1. LaGaTe2 in P21/m: HSE06, with r2SCAN's spin-orbit correction calculated energy gap of the photodiode's absorbing layer 1.45 eV
2. Y2Ga in Pnma, (201) surface: r2SCAN+rVV10 surface energy γ 1.3 J/m^2